Simulation summary

RPBE on rescaled PBEsol geometries run on hexagonal Co in P6_3/mmc, No. 194, suspended (0001)-oriented film, 0.79 nm in thickness,, 4 layers of atoms, upper face decorated with ordered oxygen adatoms (9.6 nm⁻²), J ∥ [11-20], T = 300 K (remark: not checked against measurements; for the clean film: a lower magnetic state may have been missed) finished: G_bal/G_bal,clean along the same crystal direction = 0.712
PBEsol on rescaled r2SCAN geometries run on hexagonal TaN in P-6m2, No. 187, suspended (0001)-oriented film, 1.3 nm in thickness,, 9 atomic layers, Ta-terminated on both sides, ordered Cl adlayer of 6.7 atoms/nm² on the top surface, T = 300 K, transport along [11-20] (remark: not checked against measurements; a slightly lower magnetic state may exist; the adsorbed atoms are so close that they probably repel and overlap; for the clean film: functionals differ widely on its moments) finished: G_bal/G_bal,clean along the same crystal direction = 0.554
r²SCAN run on TaP in I41md, free-standing 0.57 nm thick (001) film, 4 atomic layers, unlike faces with the top one Ta-terminated, with 9 N atoms/nm² adsorbed in an ordered layer on the top face, 300 K, current along the less conductive in-plane <100> axis (remark: not checked against measurements; for the clean film: magnetic here, unlike the bulk, perhaps spuriously; for the clean film: functionals differ widely on its moments) finished: G_bal/G_bal,clean along the same crystal direction = 1.87